First-principles data

According to r²SCAN+rVV10, Ag2BaCl6 (Immm, #71) has a shear modulus μ of 11 GPa and a tensile modulus of 31 GPa.

At the r²SCAN level, chalcopyrite NaPN2 shows a shear modulus μ of 93 GPa and a tensile modulus of 229 GPa.

According to r²SCAN, PdGa2 (Fm-3m) has a shear modulus μ of 19 GPa and a tensile modulus of 55 GPa.

At the r²SCAN level, Al2Ru3Ge4 (Cmcm, #63) shows a shear modulus μ of 78 GPa and a tensile modulus of 204 GPa.

According to r²SCAN+rVV10, Al12CaSi4O27 (P-3, #147) has a shear modulus μ of 143 GPa and a tensile modulus of 356 GPa.

At the r²SCAN+U level, Cu2MgP2O8 (P-1, #2) shows a shear modulus μ of 50 GPa and a tensile modulus of 130 GPa.

At the r²SCAN level, MnBa2TeO6 (Fm-3m, #225) shows a shear modulus μ of 69 GPa and a tensile modulus of 175 GPa.

According to r²SCAN, Ni2Li2Si (R-3m, #166) has a shear modulus μ of 63 GPa and a tensile modulus of 147 GPa.